Sc5Sb4Se in I4/m, +1.5% uniaxial strain along [100], other dimensions held by PET-OMAD-S (machine-learned potential) → strain energy 2.371 meV atom⁻¹, longitudinal stress in uniaxial tension (+) or compression (−) 2.098 GPa
ordered PbS0.4Se0.2Te0.4 in No. 107, (110)-plane biaxial strain: +2.4% by DFT-PBEsol → strain energy 9.882 meV atom⁻¹, mean in-plane stress σ∥ (positive = tensile) 2.092 GPa
WC-type MoP, shear strain of +1.2% between the [11-20] and [0001] directions by PET-MAD-S 1.6 (machine-learned potential) → strain energy 1.006 meV atom⁻¹, tangential stress 1.829 GPa
Cu2 Sn2 Y1 in No. 129, (001)-plane biaxial strain: -2% by HSE12s (remark: doubtful) → strain energy 6.669 meV atom⁻¹
ordered AlP0.8Sb0.2 in No. 160, ε_[0001] = +0.75%, uniaxial by PET-OMat-S (machine-learned potential) → strain energy 0.569 meV atom⁻¹, longitudinal stress in uniaxial tension (+) or compression (−) 1.039 GPa
L12 FePt3 in Pm-3m, +0.8% uniaxial strain along [111] by MEAM (force field) (remark: not the ground state) → strain energy 0.680 meV atom⁻¹, longitudinal stress in uniaxial tension (+) or compression (−) 1.913 GPa
γ-GaSe, ε_[1-100] = +2.4%, uniaxial by rev-vdW-DF2 → strain energy 3.359 meV atom⁻¹, longitudinal stress in uniaxial tension (+) or compression (−) 1.881 GPa
Co4 Hf3 V1 in No. 123, (001)-plane biaxial strain: -1% by DFT-r2SCAN (remark: doubtful) → strain energy 2.597 meV atom⁻¹, mean in-plane stress σ∥ (positive = tensile) -2.879 GPa
Ca1 O2 Zn1 in No. 59, ε_biax = +2.4% in the (001) plane, all other strains zero by PET-OMAD-S (machine-learned potential) → strain energy 12.70 meV atom⁻¹, mean in-plane stress σ∥ (positive = tensile) 7.016 GPa
CdZn2SeTe2 in P3m1, +1.5% uniaxial strain along [11-20] by DFT-r2SCAN → strain energy 0.932 meV atom⁻¹, longitudinal stress in uniaxial tension (+) or compression (−) 0.774 GPa
C10H8Br2F2Sb2Pt in No. 2, (100)-plane biaxial strain: -1% by rVV10 → strain energy 0.296 meV atom⁻¹, mean in-plane stress σ∥ (positive = tensile) -0.343 GPa
SrCu2O3 in Pmmn, -2% uniaxial strain along [001] by PET-OMat-S (machine-learned potential) → strain energy 1.680 meV atom⁻¹, longitudinal stress in uniaxial tension (+) or compression (−) -1.957 GPa
BiTlF6 in Fm-3m, +1.2% uniaxial strain along [001] by PET-OMat-S (machine-learned potential) → strain energy 1.555 meV atom⁻¹, longitudinal stress in uniaxial tension (+) or compression (−) 1.828 GPa
Ge4 Si7 Sn1 in No. 156, ε_biax = +3% in the (0001) plane, all other strains zero by GFN1-xTB (tight binding) → strain energy 20.96 meV atom⁻¹, mean in-plane stress σ∥ (positive = tensile) 4.319 GPa
ordered In2.5Al0.5As0.5P3.5 in No. 160, ε_biax = -3% in the (0001) plane, all other strains zero by PET-OMat-S (machine-learned potential) → strain energy 22.55 meV atom⁻¹, mean in-plane stress σ∥ (positive = tensile) -5.098 GPa
InAlP2 in P-4m2, +2% uniaxial strain along [001] by MACE-MPA-0 (machine-learned potential) → strain energy 1.967 meV atom⁻¹, longitudinal stress in uniaxial tension (+) or compression (−) 1.337 GPa
Hg5 Mg1 Se1 Te5 in No. 156, ε_[1-100] = -2.25%, uniaxial by DFT (LDA) → strain energy 1.938 meV atom⁻¹, longitudinal stress in uniaxial tension (+) or compression (−) -0.856 GPa
gamma-ZrH, (001)-plane biaxial strain: +0.8% by DFT (LDA) → strain energy 0.502 meV atom⁻¹, mean in-plane stress σ∥ (positive = tensile) 1.062 GPa
ordered CdBe2Se1.5Te1.5 in No. 156, (0001)-plane biaxial strain: +1.6% by DFT-PBEsol → strain energy 3.651 meV atom⁻¹, mean in-plane stress σ∥ (positive = tensile) 1.633 GPa
Ni7 W1 in No. 187, ε_[1-100] = +3%, uniaxial by EAM (force field) → strain energy 2.823 meV atom⁻¹, longitudinal stress in uniaxial tension (+) or compression (−) 3.157 GPa
Co1 Ga1 Hf1 Rh1 in No. 216, shear strain of +1.2% between the [110] and [001] directions by SevenNet-l3i5 (machine-learned potential) → strain energy 0.259 meV atom⁻¹, tangential stress 0.466 GPa
O6 Sr3 W1 in No. 12, (010)-plane biaxial strain: -1% by SevenNet-l3i5 (machine-learned potential) → strain energy 1.935 meV atom⁻¹, mean in-plane stress σ∥ (positive = tensile) -2.037 GPa
Al6 Os1 Re1 U4 in No. 164, +4.5% axial strain along [0001] at fixed cross-section by PET-OMat-S (machine-learned potential) → strain energy 23.50 meV atom⁻¹, longitudinal stress in uniaxial tension (+) or compression (−) 7.238 GPa
ordered W0.75Mo0.25Se1.5Te0.5 in No. 25, shear strain of +4.5% between the [010] and [001] directions by rev-vdW-DF2 → strain energy 2.249 meV atom⁻¹, tangential stress 0.665 GPa
Rh1 Sn2 in No. 140, (001)-plane biaxial strain: -1% by MACE-MPA-0 (machine-learned potential) → strain energy 3.045 meV atom⁻¹, mean in-plane stress σ∥ (positive = tensile) -2.465 GPa
scheelite-type SrWO4, (110)-plane biaxial strain: -1.2% by DFT-PBEsol → strain energy 2.019 meV atom⁻¹, mean in-plane stress σ∥ (positive = tensile) -1.431 GPa
Cs2CrClBr5 in I4mm, -2.4% biaxial strain in the (001) plane by PET-OMat-S (machine-learned potential) → strain energy 1.454 meV atom⁻¹, mean in-plane stress σ∥ (positive = tensile) -0.290 GPa
ordered PbSe0.5S0.5 in No. 123, (001)-plane biaxial strain: +1.5% by TPSS → strain energy 5.326 meV atom⁻¹, mean in-plane stress σ∥ (positive = tensile) 1.946 GPa
antipolar orthorhombic HfO2, shear strain of +3% between the [001] and [010] directions by PET-OMAD-S (machine-learned potential) → strain energy 4.084 meV atom⁻¹, tangential stress 3.995 GPa
O7 Pb1 Ti3 in No. 11, +3% axial strain along [010] at fixed cross-section by GFN1-xTB (tight binding) → strain energy 7.173 meV atom⁻¹, longitudinal stress in uniaxial tension (+) or compression (−) 6.744 GPa
Au1 In3 N4 Sr4 in No. 107, ε_biax = +1.5% in the (001) plane, all other strains zero by MACE-MPA-0 (machine-learned potential) → strain energy 3.348 meV atom⁻¹, mean in-plane stress σ∥ (positive = tensile) 1.662 GPa
layered perovskite Sr2Nb2O7 in No. 36, ε_[100] = -1%, uniaxial by DFT-r2SCAN → strain energy 1.010 meV atom⁻¹, longitudinal stress in uniaxial tension (+) or compression (−) -2.222 GPa